DFT results

With hybrid DFT (HSE06), we obtain for Cl substituting for O next to Nb substituting for Zr in m-zirconia (charge -1, spin 1/2, on the O site with 3 Zr at a mean 2.09 Å, about C1 symmetry, nucleus: Zr with 7 O at 2.06 to 2.30 Å, 3.4 Å from the atom with the most spin) (remark: hardly checked against measurements for such a metal; the isotropic part is numerically unsure by about 3 MHz; the isotropic part lacks core polarization) a ⁹¹Zr hyperfine interaction tensor eigenvalue closest to zero of -4.68 MHz, a ⁹¹Zr hyperfine interaction tensor eigenvalue of second-largest magnitude of -5.90 MHz and a largest-magnitude principal value of the ⁹¹Zr hyperfine tensor of -6.37 MHz.